At the r2SCAN+rVV10//rev-vdW-DF2 level, Al(CH3)2Cl adsorbed on the CH2CHCH2-precovered (3.2 nm⁻²), Al/Ni-terminated NiAl(110) surface (0.94 nm² cell) (remark: the same calculation in rev-vdW-DF2 missed its lab check on clean surfaces) shows an adsorption energy E_ads (negative = bound) of -1.40 eV and a ΔE_ads relative to the clean surface (positive = weaker adsorption) of -0.12 eV.
According to rev-vdW-DF2//r2SCAN+rVV10, NF3 adsorbed on a bare InP(110) slab (coverage 0.68 per nm², intact) (remark: the same calculation in r2SCAN+rVV10 missed its lab check; at best metastable, as a reacted form is lower in r2SCAN+rVV10) has an adsorption energy (negative if bound) of -0.16 eV.
At the RPBE//rev-vdW-DF2 level, Ti(N(CH3)2)2Cl2 adsorbed on Si/Ti-terminated C54-TiSi2(131) (axes a < b < c) (remark: the same calculation in rev-vdW-DF2 missed its lab check) shows an adsorption energy E_ads (negative = bound) of -0.91 eV and an E_f [Ti(s)/CH4(g)/NH3(g)/HCl(g)/H2(g) references] of 0.13 eV.
According to optB88-vdW//rev-vdW-DF2, Ir(100) with adsorbed CF3CHO (remark: the same calculation in rev-vdW-DF2 missed its lab check) has an adsorption energy E_ads (negative = bound) of -1.38 eV and an energy of formation from H2O(g), CH4(g), HF(g) and H2(g) of 3.30 eV.